First-principles data

RaBaSe<sub>2</sub> in R-3m by DFT-r2SCAN -> static relative permittivity 12.3
Ag2GeSTe2 in P3m1 by M06-SX -> D(E) averaged from about 0.2 eV below to about 0.2 eV above E<sub>F</sub> 0.439 states/eV per atom
BaSrPtGe in R3m by MACE-MPA-0 (machine-learned potential) (remark: without LO-TO splitting) -> highest phonon wavenumber at q = 0 (without LO–TO splitting) 149 cm-1
LaPdZnGa2 in F222 by DFT-r2SCAN -> D(E) averaged from about 0.4 eV below to about 0.4 eV above E<sub>F</sub> 0.584 states/eV per atom
ordered AlP<sub>0.6</sub>Sb<sub>0.4</sub> in R3m by DFT (LDA) -> atomic volume 23.1 Å3/atom
CsK<sub>2</sub>Tl<sub>3</sub>I<sub>6</sub> in Cm by DFT-r2SCAN -> avg. distance from K to its 6 NNs 3.603 angstrom, avg. distance from Cs to its 6 NNs 3.794 angstrom
ordered YNi<sub>4</sub>Sn<sub>0.5</sub>Ge<sub>0.5</sub> in Immm by DFT-r2SCAN -> theoretical density 8.076 g/cc, average nearest-neighbor distance 2.481 angstrom, cell length a 4.988 angstrom, b-axis length 8.082 angstrom, cell length c 8.556 angstrom, avg. distance from Sn to its 8 NNs 2.545 angstrom
Mg2Sc6C in Fm-3m, on the lattice of Mg2Sc6O by DFT (LDA) (remark: doubtful: the average over energy may be far from the value at the Fermi level itself, and can even change the other way) -> D(E) averaged from about 0.2 eV below to about 0.2 eV above E<sub>F</sub> 1.390 states/eV per atom